Simulation summary

* AuPdSbSn, film with its surfaces parallel to the (112̄0) planes, with a thickness of about 8 Å: PBEsol work function 4.65 eV
* MnSb₂ (No. 205): r2SCAN lowest q = 0 optical phonon frequency ν_opt (minus sign if imaginary) 54.93 1/cm
* MgHgSe2 (I-42d), Ga substituting for Mg, 1 in 10: TASK calculated largest Eg near the Fermi energy 1.753 eV, calculated HOMO-LUMO energy gap ΔEHL 0.000 eV
* Li2HgBr4 (P-42m), Ga substituting for Hg, 1 in 4: PBEsol energy of substitution 0.02 eV
* (111)-oriented L12 MnPd₃ surface, t_film = 11.1 Å: HSE06 spin polarization near the Fermi level -22.43 %, largest atomic spin magnetic moment 4.526 μB
* MoSTe (No. 44), 2D form, number of layers: 2: LDA calculated energy band gap 0.93 eV
* Co₂MoRh₃RuTa (No. 6): PBEsol ΔEf -0.28 eV per atom
* MoS₃SeW (No. 6): rev-vdW-DF2 volume 18.5 Å^3/atom
* LiZrRhSn (F-43m), (110) surface, 9.0 Å film: PBEsol surface energy σ 1.76 J m-2
* CsTe (Pbam), Ba substituting for Cs, 12.5% Ba: B1WC calculated largest Eg near the Fermi energy 0.814 eV, calculated HOMO-LUMO energy gap ΔEHL 0.000 eV, total magnetic moment per cell 1 μB, largest atomic spin magnetic moment 0.140 μB
* 2H-GaS, Al_Ga center, substituted fraction x = 1/16: PET-OMat-S+D3(BJ) (machine-learned potential) energy of substitution -0.46 eV
* Ti2Cr2C3 (C2/m), (001) surface, 4.8 Å film: r2SCAN (remark: doubtful: the cells may be in different spin or electronic states, so their differences needn't come from the stated change) surface energy σ 2.44 J m-2
* KMgSbCl6 (P312), (11-20) surface, 6.7 Å film: SCAN+rVV10 calculated energy band gap 4.04 eV
* D019 Ti3Sn (P63/mmc), Na substituting for Sn, 1 in 6: HSE06 D(E) averaged from about 0.4 eV below to about 0.4 eV above EF 0.669 states/eV per atom
* (112̄0)-oriented BaSiSnSrZn₂ surface (No. 156), t_film = 4.4 Å: HSE06 (remark: doubtful: this k-mesh is coarse for a metal) ionization potential 3.23 eV
* Cu₄W (No. 6), neutral Oᵢ center, simulation box of 30 atoms: BEEF-vdW D(E) averaged from about 0.4 eV below to about 0.4 eV above EF 0.498 states/eV per atom
* (110)-oriented CaF₆Ti surface (No. 225), t_film = 11.6 Å: SCAN conduction band minimum below the vacuum level 4.91 eV
* Cd₂Hg₂STe₃ (No. 25), Se_Te center (site 1 of 3), substituted fraction x = 1/12: r2SCAN calculated HOMO-LUMO energy gap ΔEHL 0.186 eV
* InPd₃ (No. 221), W_In center, substituted fraction x = 1/8: BEEF-vdW (remark: doubtful: it includes the strain energy of another functional's geometry) energy of substitution 0.85 eV
* B2 AlIr, Au_Al center, substituted fraction x = 1/16: PBEsol energy of substitution 2.94 eV
* Se₂Te₂TiZr, Sc_Zr center in a sheet, substituted fraction x = 1/12: BEEF-vdW calculated HOMO-LUMO energy gap ΔEHL 0.000 eV
* Bi₂CuPd₉ (No. 123), Sb_Bi center, substituted fraction x = 1/4: HSE06 energy of substitution -0.55 eV
* (0001)-oriented Co₂NiTa surface (No. 166), t_film = 18.5 Å: HSE06 D(E) averaged from about 0.2 eV below to about 0.2 eV above EF 0.214 states/eV per atom, spin polarization near the Fermi level 5.09 %, largest atomic spin magnetic moment 1.486 μB
* (100)-oriented C₂Ge₃Si₃Sn₂ surface (No. 119), t_film = 5.6 Å: vdW-DF3-opt1 (remark: doubtful: the cells may differ in a second way, such as a distortion that only some of them made, so their differences needn't come from the stated change) work function 4.91 eV
* Mg4Rh7As6 (Im-3m), Cu substituting for Mg, 1 in 8: r2SCAN energy of substitution 1.76 eV
* NiZn₃Zr (No. 2), Al_Zn center (6-fold site), substituted fraction x = 1/18: HSE06 D(E) averaged from about 0.4 eV below to about 0.4 eV above EF 0.422 states/eV per atom
* (110)-oriented CaGa₃Ru₂ surface (No. 63), t_film = 6.0 Å: r2SCAN avg. NN distance rNN 2.541 angstrom, height difference between the highest and lowest nuclei in the film 5.926 angstrom, minimum atomic pair distance r_min 2.440 angstrom
* ZrNbPd12Sb2 (I4/mmm): r²SCAN+SOC (remark: doubtful: it includes the strain energy of another functional's geometry) ΔEf -0.48 eV per atom
* CaSc2Pt3 (P4/mmm): PBEsol D(E) averaged from about 0.2 eV below to about 0.2 eV above EF 0.541 states/eV per atom
* CdZnS2 (Pmn21), (110) surface, 13.7 Å film: r2SCAN ionization potential 6.18 eV
* Pb₃Ru₂Sn (No. 42): SevenNet-l3i5 (machine-learned potential) volume 22.1 Å^3/atom
* B20 CoSi (P213), Sb substituting for Co, 1 in 16: PBEsol energy of substitution 6.66 eV